Within one-shot HSE06 on r2SCAN+rVV10 orbitals and geometries, an isolated slab with 8 metal-atom layers built from bulk ferroelectric Pca21 HfO₂ in the (101) orientation (P ∥ c, 1 × (O → 2 Cl) per face, 36 Å² cell) (remark: this method missed its lab check; it may have no barrier to the lower form; only metastable; the k-mesh can miss a band edge) is found to have an ionization energy from the bulk VBM at the positive polar surface of 8.56 eV and an ionisation potential from the bulk valence band maximum at the negatively polarised face of 10.62 eV.
Within r2SCAN+rVV10, a vacuum-separated ZrO₂ (111) slab containing 5 cation planes and constructed from the nonpolar orthorhombic structure (space group Pbcn) (Miller indices referred to a 5.0 × 5.6 × 5.2 Å cell, 1 HF adsorbed per 48 Å² surface cell on each side) (remark: not checked against measurements; the Pbcn crystal isn't quite a minimum; it may have no barrier to the lower form; sensitive to the arrangement of H; only metastable; the k-mesh can miss a band edge) is found to have an ionization energy of the surface with the higher vacuum level of 7.35 eV, an ionisation energy I measured to the lower of the slab's two vacuum levels of 6.80 eV, an electron affinity referenced to the higher of the slab's two vacuum levels of 3.08 eV, an electron affinity (EA) on the lower-vacuum-level side of 2.52 eV and a calculated E_gap (counting any surface states) of 4.27 eV.
Within one-shot HSE06 on r2SCAN+rVV10 orbitals and geometries, an isolated slab with 6 metal-atom layers built from bulk ferroelectric Pca21 HfO₂ in the (010) orientation (polar axis c, 2×1 cell, bare, doped with 2 Al for Hf and 1 O vacancy per 53 Å² cell, dopants in the second cation layer at the face with the higher vacuum level before doping) (remark: not checked against measurements; the k-mesh can miss a band edge) is found to have a vacuum level minus VBM at the face whose vacuum level was higher before doping of 8.53 eV, an IP at the lower-vacuum-level face (pre-doping) of 8.89 eV, an electron affinity at the face with the higher vacuum level before doping of 3.09 eV, a χ at the face whose vacuum level was lower before doping of 3.45 eV and a calculated E_gap (counting any surface states) of 5.44 eV.
a free-standing (111) slab of monoclinic (P21/c) ZrO₂ with 6 cation layers (clean film with 2 La on the Zr sublattice and 1 O vacancy per cell (A = 49 Å²), La in the center layers) was studied in r2SCAN+rVV10 (remark: not checked against measurements; the k-mesh can miss a band edge), where its ionization energy of the surface with the higher vacuum level equals 7.09 eV, its ionisation energy I measured to the lower of the slab's two vacuum levels equals 6.63 eV, its electron affinity referenced to the higher of the slab's two vacuum levels equals 3.35 eV, its electron affinity (EA) on the lower-vacuum-level side equals 2.90 eV and its calculated E_gap (counting any surface states) equals 3.74 eV.
Within one-shot HSE06 on r2SCAN+rVV10 orbitals and geometries, a free-standing (101) slab of tetragonal (P42/nmc) Hf₀.₅Zr₀.₅O₂ with 6 cation layers (indexed on a 3.6 × 3.6 × 5.2 Å cell, Hf and Zr in alternate planes, bare, doped with 1 N for O and 1 F for O per 45 Å² cell, dopants in the outermost cation layer) (remark: not checked against measurements; the doped film is only metastable; the k-mesh can miss a band edge) is found to have a depth of the valence band maximum below the vacuum level of the face near the dopants of 7.47 eV, an ionization energy at the surface far from the dopants of 7.72 eV, a dopant-side electron affinity of 2.02 eV, an electron affinity (EA) at the face farther from the dopants of 2.27 eV and a calculated E_gap (counting any surface states) of 5.45 eV.
a free-standing (-111) slab of monoclinic (P21/c) Hf₀.₅Zr₀.₅O₂ with 6 cation layers (Hf/Zr alternate-plane ordering, clean, 2 Lu-for-Hf substitution and 1 V_O per 44 Å² surface unit cell, dopants in the surface cation plane) was studied in r2SCAN+rVV10 (remark: not checked against measurements; the k-mesh can miss a band edge; 4f levels left out), where its depth of the valence band maximum below the vacuum level of the face near the dopants equals 5.94 eV, its ionization energy at the surface far from the dopants equals 6.83 eV, its dopant-side electron affinity equals 1.99 eV, its electron affinity (EA) at the face farther from the dopants equals 2.88 eV and its calculated E_gap (counting any surface states) equals 3.95 eV.
Within r2SCAN+rVV10, an isolated slab with 6 metal-atom layers built from bulk ferroelectric Pca21 ZrO₂ in the (001) orientation (polarization along c, 1×2 surface cell, positive and negative polar surfaces bearing 2 OH⁻ and 2 H⁺ respectively, Be-doped (1 on Zr sites, with 1 O vacancy, per 53 Å² cell), dopants in the surface cation layer on the negative side) (remark: not checked against measurements; sensitive to the arrangement of H; the k-mesh can miss a band edge) is found to have an ionization potential of the positively poled surface of 6.70 eV, an ionization energy of the negative polar surface of 6.12 eV, an electron affinity (positive polarization face) of 2.66 eV, an EA of the negatively polarized surface of 2.08 eV and a calculated E_gap (counting any surface states) of 4.04 eV.
Within one-shot HSE06 on r2SCAN+rVV10 orbitals and geometries, a free-standing (101) film of 6 cation layers cut from tetragonal (P42/nmc) ZrO2 (indexed on a 3.6 × 3.6 × 5.2 Å cell, 1×2 cell, bare, doped with 2 Al for Zr and 1 O vacancy per 91 Å² cell, dopants in the middle layers) (remark: not checked against measurements; the k-mesh can miss a band edge) is found to have an ionization energy of the surface with the higher vacuum level of 8.07 eV, an ionisation energy I measured to the lower of the slab's two vacuum levels of 7.81 eV, an electron affinity referenced to the higher of the slab's two vacuum levels of 2.63 eV, an electron affinity (EA) on the lower-vacuum-level side of 2.36 eV and a calculated E_gap (counting any surface states) of 5.44 eV.